DFT results

r2SCAN predicts that ScZr4Se8 (space group #166) has a number of electrons in occupied 3d states per Sc atom of 1.8, a number of electrons in occupied 4d states per Zr atom of 2.8, a number of electrons in occupied 4p states per Se atom of 4.5 and a centre of gravity of the occupied Se 4p states with respect to the Fermi energy of -3.87 eV.
r2SCAN+U shifted to the HSE06 gap gives GaNbVO6 (space group #102) an ordinary refractive index at 589 nm of 2.40 and a real part of the refractive index for E ∥ c at 589 nm of 2.45.